We ran r2SCAN+rVV10 on wz-Zn0.67Mg0.33O with 6.25% of the O sites vacant and no compensating defects (stress-free, one Zn32Mg16O45 SQS, most favourable unconstrained ferroelectric reversal path identified in a cell of 48 f.u.) (remark: not checked against measurements) and found that its ferroelectric switching barrier is 58.3 meV per formula unit.
When the gas-phase dissociative ionization e⁻ + Nb(NMe2)4 → Nb(NMe2)3⁺ + NMe2 + 2 e⁻ is calculated with ωB97M-V//ωB97X-D3(BJ) (remark: not checked against measurements), the thermochemical threshold at 0 K is 8.69 eV.
We ran r2SCAN+rVV10 on the reaction O-H* + Hf(NMe2)4 → O-Hf(NMe2)3* + HNMe2 (Hf(NMe2)4 = tetrakis(dimethylamido)hafnium) at a full inhibitor layer of aniline (bound by aniline + OH* → C6H6N* + H2O; 4.2 per nm²), less one molecule per cell, on a-HfO2 slab with 6.7 surface OH per nm² (slab cell with a surface area of 1.19 nm²) (remark: not checked against measurements; a surface atom is drawn up, over an unknown barrier; an unconfirmed saddle; one patch of a glass that a learned potential made) and found that its E_TS relative to the separated reactants is 0.30 eV, its activation barrier from the adsorbed state is 1.23 eV and its ΔE_TS, inhibited minus uninhibited surface, each at its best site is 2.35 eV.
We ran PBE0-D3(BJ)/SMD//B3LYP-D4 on H3PO4-promoted Si–O hydrolysis in water of Si(CH3)(OH)2-OSiH3 (a cluster model of low-k organosilicate glass) (plus 3 explicit H2O, etchant conc. 1 M, proceeding associatively) (remark: this method missed its lab check; the change with temperature is unreliable) and found that its log10(k_Eyring/s⁻¹) per bond at 80 °C with 1 mol/L etchant is -2.4 and its log10(k_Eyring/s⁻¹) per bond at 160 °C with 1 mol/L etchant is -1.3.
When AlMe3 adsorbed on α-cristobalite SiO2(101) with 4.9 single silanols per nm² (coverage 0.61 per nm², intact) is calculated with r2SCAN+rVV10 (remark: this method missed its lab check), the adsorption energy referenced to half a gas-phase Al2Me6 dimer is -0.58 eV.
When a surface Mo atom (bonded to 10 Mo, and to Cl of the adsorbate; level with the adsorbate-free surface's top heavy atom; one of 5 alike) beside reacted TaCl5 (split into Cl3Ta (on Mo) and 2 × Cl (on Mo)) on bare Mo(110) (coverage 0.89 per nm²) is calculated with PBEsol ΔSCF on r2SCAN+rVV10 geometries (remark: its lab check passed, but had no case like this; other products may be lower), the Mo 3d5/2 XPS peak position on a Fermi-referenced binding-energy scale calibrated with one measured line is 227.73 eV and the ΔBE(Mo 3d5/2) vs. the substrate peak is -0.16 eV.
We ran r2SCAN on an In atom (bonded to 4 O at 1.97 to 2.21 Å) in low-density a-InGaZnO4 model with ρ = 5.24 g·cm⁻³ (non-defective cell, melt-quench realization 7) (remark: such values missed their lab check, which had only other elements; a learned potential made the glass; the sign means little, as η is near 1) and found that its QCC C_Q for In-115 is -350 MHz and its η (EFG) is 0.99.
When an ordered monolayer of the phosphonic acid C8H19O3P (R-PO(OH)2 → RPO3* + H2, R = octyl) on clean W(110) single-crystal surface is calculated with rev-vdW-DF2 (remark: this kind of calculation missed its lab check), the coverage Γ of lowest E per molecule (tested at 3.54, 4.04 and 4.72) is 4.72 molecules/nm².
We ran r2SCAN + T-matrix on Mg on Si's site in diamond cubic Si (Fd-3m) (charge -2) (remark: not checked against measurements) and found that its frequency of resonant phonon scattering is 3.1 THz.
When the reaction Rh(EtCp)(cod)* → Rh(cyclo[C(CHCH3)CHCHCHCH])(cod)* + H* on Rh(111) (cod: 1,5-cyclooctadiene) is calculated with harmonic transition-state theory on RPBE//rev-vdW-DF2, the log10 of the reverse reaction rate per site in s⁻¹ at unit coverages and 300 °C is 2.9 and the log10 γ at 300 °C, γ = reaction probability per gas-surface collision is -13.4.
We ran r2SCAN+rVV10 on the reaction MoCp2H2 → MoH(C5H5)2* + H* (MoCp2H2 = bis(cyclopentadienyl)dihydridomolybdenum) on bare Ru(0001) (1.01 nm² cell) (remark: this method missed its lab check on barriers; a higher saddle may lie on the way; a lower path may exist; a structure isn't fully relaxed; crowded by its periodic images; the adsorbed molecule has a nearly broken bond) and found that its activation barrier from the adsorbed state is 1.83 eV.
We ran r2SCAN+rVV10 with PBEsol's Born charges and ε∞ on a rutile cell of 16 TiO2 formula units with 2 Ti replaced with Lu and 1 O atom removed (configuration: lowest energy found, geometry: stress-free, space group: P1, axes: ideal rutile with a ≤ b, single domain, 0 K, fixed strain) (remark: this method missed its lab check; the rutile cell can't hold a distortion that may lower it; the cell is polar, so this may be a frozen ferroelectric's response; undoped rutile TiO2 comes out much too soft) and found that its smallest principal component of the static permittivity tensor is 34.0, its middle eigenvalue of ε_static is 89.5 and its max. principal static k-value is 206.